First-principles data

Within PBE, β-K2SO4-type Ba2SiO4 (remark: doubtful) is found to have a hole mass (harmonic mean over directions) of 2.748 m_e.
AuTaN2 [R-3m] was studied in r2SCAN, where its hole mass (harmonic mean over directions) equals 0.156 m_e.
Within PBEsol, Sc4Ga3N7 [C2/m] is found to have a hole mass (harmonic mean over directions) of 0.520 m_e.
BaCaO2 [P-6m2] was studied in r2SCAN+D3(BJ), where its hole mass (harmonic mean over directions) equals 0.982 m_e.
SnSi3O8 [Immm] (-2% biaxial strain in the (001) plane) was studied in PBE, where its hole mass (harmonic mean over directions) equals 1.408 m_e, its energy relative to the unstrained cell equals 18.07 meV/atom and its mean in-plane stress, positive in tension equals -15.93 GPa.
KCu2NbSe4 [Ama2] (under an applied pressure of 1 GPa) was studied in SCAN (remark: doubtful), where its hole mass (harmonic mean over directions) equals 1.029 m_e.
Cd2ZnTe3 [Cm] (+1% [001] uniaxial strain) was studied in BLYP+D3, where its hole mass (harmonic mean over directions) equals 0.138 m_e, its energy relative to the unstrained cell equals 0.309 meV/atom and its uniaxial stress, positive in tension equals 0.369 GPa.
Within LDA, Ga2S2Te [I41md] is found to have a hole mass (harmonic mean over directions) of 1.533 m_e.